amorphous Al3O3N, reaction Al-O + H2 → Al-H + H-O of one molecule with one Al-O bond, at one 1.78 Å bond picked for a low product, with the attacked Al bonded to 4 O and 1 N, and the leaving O to 3 Al at angles of 131° and 134° to the bond
functional: r²SCAN+rVV10
remark: a learned potential made the glass; other bonds change too; rough, as the saddle's unstable mode wasn't resolved; the attacked bond doesn't fully break
ZPE correction to the barrier measured from the separated reactants (free gas and empty glass): 0.22 eV

a-WO<sub>3</sub>, reaction W-O + HF → W-F + H-O of one molecule with one W-O bond, at one 1.71 Å bond picked for a low transition state, with the attacked W bonded to 5 O, and the leaving O to 1 W
functional: r²SCAN+rVV10
remark: a learned potential made the glass; its cells are open ones, with large voids; rough, as the saddle's unstable mode wasn't resolved; the attacked bond doesn't fully break; a higher saddle may lie on the way
ZPE correction to the barrier measured from the separated reactants (free gas and empty glass): 0.05 eV